When monoclinic Bi1 Cl1 F2 (space group P21/m, no. 11) is calculated with r2SCAN+rVV10, the density ρ is 6.89 g/cm³, the E_compound − E_competing phases is 6 meV atom⁻¹ and the cohesive energy is 3.59 eV atom⁻¹.

We ran r2SCAN, with independent particles on pyrite-type PtBi2 (space group Pa-3) and found that its film extinction coefficient at 193 nm is 1.98 and its thin-film refractive index (n) at λ = 193 nm is 1.01.

When cubic Rh1 Sc1 Te1 (space group F-43m, no. 216) is calculated with a fit to the RPA's screening (on r2SCAN's bands), the screening wave vector is 1.38 Å⁻¹.

We ran r²SCAN on orthorhombic K2 Se4 Zn3 (space group Ibam, no. 72) and found that its E_f is -1.1 eV atom⁻¹.